DFT results

Q: What does DFT (r2SCAN) give for a substitutional F impurity at the O site (F_O) (next to 1 Sc and 2 V) in monoclinic V3Sc2O8 in C2/m, #12 (1 in 16) (remark: doubtful: the average over energy may be far from the value at the Fermi level itself, and can even change the other way)?
A: The near-Fermi-level density of states (DOS, window half-width ≈ 0.4 eV) is 0.236 states/eV per atom.

Q: What does PET-MAD-S 1.6 (machine-learned potential) give for orthorhombic Hg2CdTe3 in F222, #22 (remark: without LO-TO splitting)?
A: The highest phonon wavenumber at q = 0 (without LO–TO splitting) is 120 cm-1.

Task: estimate the DFT-LDA result for a substitutional B impurity at the C site (B_C) (4-fold site) in monoclinic SnSi7C2Ge6 in Cm, #8 (1 in 6) (remark: doubtful: it includes the strain energy of another functional's geometry).
Answer: substitution energy E_sub -0.86 eV

Task: estimate the sX-LDA result for Sn3Ge2S2Se8 in Cm.
Answer: calculated electronic band gap 0.62 eV

Task: estimate the DFT (r2SCAN) result for the (100) surface of CaBiS2Cl in C2/m (19.7 Å film).
Answer: ionization potential 5.55 eV

Task: estimate the DFT (r2SCAN) result for hexagonal NbTa2ZrN4 in P-6m2, #187.
Answer: near-Fermi-level density of states (DOS, window half-width ≈ 0.2 eV) 0.223 states/eV per atom

Task: estimate the r2SCAN+SOC result for Zr substituting for Y (next to 1 Sc, 8 Y and 4 Zn) in Y2ScZn in P4mm (1 in 16).
Answer: near-Fermi-level density of states (DOS, window half-width ≈ 0.4 eV) 1.170 states/eV per atom

Q: What does HISS give for the orthorhombic Na2K3I5(010) surface in Immm, #71 (13.7 Å film)?
A: The EA is 1.54 eV.

Task: estimate the mBJ result for Sr-åkermanite (Sr2MgSi2O7) in P-421m (remark: doubtful).
Answer: hole effective mass (harmonic mean over directions) 4.375 m_e

Task: estimate the N12 result for trigonal Ti3HfSe8 in P-3m1, #164 (remark: doubtful: it includes the strain energy of another functional's geometry).
Answer: formation energy per atom -1.08 eV/atom

Task: estimate the r2SCAN+SOC result for a neutral C vacancy (next to 6 Ta) in ZrTaC2 in R-3m (32-atom cell).
Answer: near-Fermi-level density of states (DOS, window half-width ≈ 0.4 eV) 0.256 states/eV per atom

Q: What does DFT (PBEsol) give for the (100) surface of Fe2Ni5 in C2/m (5.0 Å film)?
A: The vacuum work function is 4.83 eV.

Task: estimate the vdW-DF2 result for trigonal V2FeAg2RbO8 in P-3, #147 (remark: not the ground state).
Answer: calculated largest eigenvalue gap in the neighborhood of the Fermi level 0.646 eV and calculated electronic gap between occupied and empty levels 0.646 eV

Task: estimate the TASK result for monoclinic NbHfSeTe3 in Pm, #6.
Answer: near-Fermi-level density of states (DOS, window half-width ≈ 0.4 eV) 0.441 states/eV per atom

Q: What does MGGAC give for a free-standing 2D crystal of gallium chloride (GaCl3)?
A: The EA is 3.62 eV.

Task: estimate the PET-OMAD-S (machine-learned potential) result for monoclinic LaNa2SbTe2S2 in P2/m, #10.
Answer: Debye temperature from elastic constants 201.1 K

Task: estimate the r2SCAN+SOC result for the orthorhombic Ga2Mg4Sr(100) surface in Cmmm, #65 (11.3 Å film) (remark: doubtful: it includes the strain energy of another functional's geometry).
Answer: surface energy σ 0.92 J/m²

Task: estimate the hybrid DFT (HSE06) result for orthorhombic Ga3InSr2S8 in P222, #16.
Answer: calculated electronic band gap 3.81 eV

Q: What does optB88-vdW give for neutral Hg on the Pd site (Hg_Pd) (11-fold site) in tetragonal HgPd5As in P4/mmm, #123 (28-atom cell, from the pure elements) (remark: doubtful: it includes the strain energy of another functional's geometry)?
A: The E_f is 1.08 eV.

Task: estimate the hybrid DFT (HSE06) result for the (100) surface of BaCaTe4 in P4/nbm (10.3 Å film).
Answer: average nearest-neighbor distance 2.979 Å, film thickness (nucleus to nucleus) 9.124 Å and separation of the closest pair of atoms 2.765 Å

Task: estimate the DFT (PBEsol) result for the tetragonal Zn2CdSSe2(100) surface in I-4m2, #119 (8.0 Å film).
Answer: surface energy σ 0.38 J/m²

Task: estimate the DFT-LDA result for Ca2CdI6 in C2/m.
Answer: calculated min. direct gap 2.296 eV

Task: estimate the DFT-LDA result for a substitutional Sb impurity at the Te site (Sb_Te) in tetragonal SnPd7P2Te2 in I4/mmm, #139 (1 in 4) (remark: doubtful: it includes the strain energy of another functional's geometry).
Answer: substitution energy E_sub 0.19 eV

Q: What does TM give for neutral Ni on the Fe site (Ni_Fe) (next to 3 Co, 4 Fe, 3 Ni and 2 Pd) in monoclinic Ni3PdCo2Fe6 in P2/m, #10 (24-atom cell, from the pure elements) (remark: doubtful: it includes the strain energy of another functional's geometry)?
A: The E_f is -0.20 eV.